Computed values

1. V2S (P4/nmm, #129), 2D form, 2 ML: r²SCAN work function 4.4 eV